ZrSiO<sub>4</sub> in No. 141, phosphorus in an interstitial position (P<sub>i</sub>) by r2SCAN => r<sub>min</sub>(P–O), charge state q = +3 1.58 angstrom, r<sub>min</sub>(P–O), charge state q = +1 1.78 angstrom, r<sub>min</sub>(P–O), charge state q = -1 1.90 angstrom, r<sub>min</sub>(P–Si), charge state q = -3 2.15 angstrom
ferroelectric LiTaO<sub>3</sub> in No. 161, phosphorus substituting for tantalum (PTa) by r2SCAN => r<sub>min</sub>(P–O), charge state q = -2 1.65 angstrom, displacement of P from the lattice site in charge state -2 0.42 angstrom